Compound; Method; Result
P6222 NbSi2(10-10) on Pnnm CaBr2(110); r2SCAN+rVV10; "shortest interatomic distance across the interface 2.72 Å; interfacial dipole energy -0.611 eV"
InP/In0.1875Al0.8125As on InP(001); HSE06 + spin-orbit coupling; "CBM of In0.1875Al0.8125As relative to InP 0.479 eV; VBM of InP relative to In0.1875Al0.8125As -0.110 eV; calculated E_g(InP) 1.38 eV; calculated E_g(In0.1875Al0.8125As) 1.75 eV"